First-principles data

Compound, Space group, Theory, Remark, Electron effective mass [mₑ]
Au3TaTe4, P-43m, mTASK, doubtful, 0.78
BeZnSnSiAs4, I-4, r2SCAN-L, -, 0.30
Mg2Zn2STe3, Pm, DFT-r2SCAN, -, 0.17
CaZnW2O8, I-4, vdW-DF-cx, -, 1.00
BeHg3S4, I-42m, DFT-PBEsol, -, 0.07
HgTl2SnI4, C2/m, DFT-r2SCAN, -, 0.32
YAlO2S, P4mm, LMBJ, -, 0.57
Rb2AcYTe2S2, P2/m, DFT-r2SCAN, doubtful, 0.49
NaTlCaS2, C2/m, r2SCAN+SOC, doubtful, 1.35
ordered AlAs0.6Sb0.4, I-4m2, DFT-r2SCAN, -, 0.31
SrAg2Se2, I4/mmm, DFT-r2SCAN, -, 0.13
Cd3Ga3As3SeS2, Cm, DFT-HSE06, -, 0.07
Al2B4N5As, R3, DFT-r2SCAN, -, 1.09
Ca3SbBr3, Pm-3m, DFT-r2SCAN, -, 0.42
ruthenium tetraphosphide, C2221, DFT-PBEsol, -, 0.33
Hf2TiSiC4, P3m1, DFT-PBEsol, -, 0.48